formula	space group	system	theory	remark	result	expt.
BiInSe3	-	sheet	PBE+D4	doubtful	EA 4.99 eV	-
1T-PtSe2	P-3m1	-	optB88-vdW	-	lowest zone-centre optic mode frequency (negative when imaginary) 159.8 1/cm	-
ordered Ga0.5Al1.5O3	R3, No. 146	+1.5% biaxial strain in the (0001) plane	MACE-MPA-0 (machine-learned potential)	without LO-TO splitting	maximum zone-center phonon frequency (no LO-TO splitting) 687 1/cm	-
Cr2 In1	I4/mmm, No. 139	-	r2SCAN	-	lattice constant a 3.013 Å; lattice constant c 9.472 Å; crystal density 8.451 g/cc; mean NN distance 2.523 Å; shortest Cr nearest-neighbour distance 2.378 Å; longest Cr bond length in the first coordination shell 2.378 Å	-
ordered CdSe0.5Te0.5	Cm, No. 8	-2% biaxial strain in the (001) plane	PBEsol	-	lattice constant a 22.62 Å; lattice constant b 4.363 Å; lattice constant c 7.393 Å; crystal density 5.891 g/cc; mean NN distance 2.675 Å; shortest Te nearest-neighbour distance 2.755 Å	-
Hf2 O8 Sn1 Zr1	C2/m, No. 12	-	MACE-MPA-0 (machine-learned potential)	-	lowest zone-centre optic mode frequency (negative when imaginary) 89.44 1/cm	-
Ca1 O6 Pb1 Ti2	P4/mmm, No. 123	-	PBEsol	-	formation energy -2.81 eV atom⁻¹	-
IrNi3Si4	Pm	+1.5% biaxial strain in the (010) plane	PBEsol	-	volume 12.6 A^3/atom	-
ordered In0.5Al0.5N	P3m1, No. 156	+1.5% uniaxial strain along [0001], other dimensions held	PBEsol+D3(BJ)	-	computed energy band gap 0.79 eV	In0.5Al0.5N (alloy, wurtzite, P63mc): optical gap 2.56 eV (film, sputtered on sapphire, degenerate n-type 10^20-10^21 cm-3, Burstein-Moss shifted)
C1 Hf4 N3	Pm-3m, No. 221	+1% biaxial strain in the (001) plane, other dimensions held	PBEsol	-	DOS near EF (about ±0.2 eV) 0.274 states/eV per atom; strain energy 4.733 meV/atom; mean biaxial stress (tension positive) 6.824 GPa	-
Al1 C4 Nb6 Si1	P-6m2, No. 187	-	PET-MAD-S 1.6 (machine-learned potential)	without LO-TO splitting	maximum zone-center phonon frequency (no LO-TO splitting) 580 1/cm	-
Cl9 In5	R-3c, No. 167	+1.2% biaxial strain in the (0001) plane	LAK	doubtful	orientationally averaged effective hole mass (harmonic average) 2.975 m0	-
Ge1 S8 Si2 Sn1	Pmmm, No. 47	-	PBE+D3	-	formation energy -0.24 eV atom⁻¹	-
ordered W3Ga0.5Al0.5	Pm-3, No. 200	-	LDA	-	DOS near EF (about ±0.2 eV) 0.399 states/eV per atom	-
TaSiCSn	P3m1	-	WC	-	DOS near EF (about ±0.4 eV) 0.674 states/eV per atom	-
TlInNP	R3m	-	LDA	-	volume 20.7 A^3/atom	-